Simulation summary

According to r2SCAN+rVV10, Ag2CdSiO4 (space group Pmn21) has a magnetic moment of 0.0 μB per atom. According to DFT (r2SCAN), BaYPd4Ge2Si2 (space group P4/mmm) has a magnetic moment of 0.0 μB per atom. At the DFT (r2SCAN) level, ScNiIn (space group Pmma) shows a magnetic moment of 0.0 μB per atom. According to r2SCAN+rVV10, Sr8SiBi2Te3 (space group C2) has a magnetic moment of 0.0 μB per atom. At the r2SCAN+rVV10 level, Hf2InAsTe2 (space group P-3m1) shows a magnetic moment of 0.0 μB per atom. At the DFT (r2SCAN) level, rock-salt ScAs (space group Fm-3m) shows a magnetic moment of 0.0 μB per atom. According to DFT (r2SCAN), Ru2CsAs2 (space group I4/mmm) has a magnetic moment of 0.0 μB per atom. At the DFT (r2SCAN) level, AlBe10Cl3F20 (space group C2) shows a magnetic moment of 0.0 μB per atom. At the r2SCAN+U level, IrTi5O12 (space group I41md) shows a magnetic moment of 0.0 μB per atom. According to DFT (r2SCAN), ZnIr2Ru3Si4 (space group P4/mmm) has a magnetic moment of 0.0 μB per atom. At the DFT (r2SCAN) level, Mo3HgK4O12 (space group C2/c) shows a magnetic moment of 0.0 μB per atom. At the r2SCAN+rVV10 level, InSiS3 (space group R-3) shows a magnetic moment of 0.0 μB per atom. At the r2SCANh level, Nb8IrTi7La8O47F (space group P1) shows a magnetic moment of 0.0 μB per atom. At the DFT (PBEsol) level, Os3Ru3W2 (space group P-3m1) shows a magnetic moment of 0.0 μB per atom. At the DFT (r2SCAN) level, B3C17 (space group R-3) shows a magnetic moment of 0.0 μB per atom. At the r2SCAN+rVV10 level, MgBi2O4 (space group P21/c) shows a magnetic moment of 0.0 μB per atom. According to DFT (r2SCAN), ScCo7Ga16 (space group C2/m) has a magnetic moment of 0.2 μB per atom. At the DFT (r2SCAN) level, Pd2NiTc3 (space group P63/mmc) shows a magnetic moment of 0.0 μB per atom. According to r2SCAN+D4, Nb8TaC3P5SBr (space group P3m1) has a magnetic moment of 0.0 μB per atom. At the r2SCAN+D4 level, CdBiO2I (space group P4mm) shows a magnetic moment of 0.0 μB per atom. At the DFT (r2SCAN) level, CuYOBr2 (space group P4/nmm) shows a magnetic moment of 0.0 μB per atom. According to DFT (r2SCAN), K2Si3O7 (space group Cmc21) has a magnetic moment of 0.0 μB per atom. According to DFT (r2SCAN), Zr2ScN (space group R3m) has a magnetic moment of 0.0 μB per atom. According to r2SCANh, Ga16Bi7TlO36 (space group Pm) has a magnetic moment of 0.0 μB per atom. According to r2SCAN+D4, pyrophyllite dehydroxylate (Al2Si4O11) has a magnetic moment of 0.0 μB per atom. According to r2SCAN+U+rVV10, Tl2TiF6 (space group P-3m1) has a magnetic moment of 0.0 μB per atom. According to DFT (r2SCAN), Al2Ga3Sc (space group P4/mmm) has a magnetic moment of 0.0 μB per atom. According to r2SCAN+rVV10, Cd2Ag8GdLiGe4Te8Se8 (space group C2) (remark: the magnetic order is undecided) has a magnetic moment of 0.2 μB per atom. At the DFT (r2SCAN) level, Sn2Te2Se (space group R-3m) shows a magnetic moment of 0.0 μB per atom. At the r2SCAN0 level, Zr7AgSr16O32 (space group P-1) (remark: the magnetic order is undecided) shows a magnetic moment of 0.0 μB per atom. At the r2SCAN+rVV10 level, BeCrV2B2O12 (space group C2) shows a magnetic moment of 0.0 μB per atom. At the DFT (r2SCAN) level, BeAg11Mg4 (space group I4/mmm) shows a magnetic moment of 0.0 μB per atom.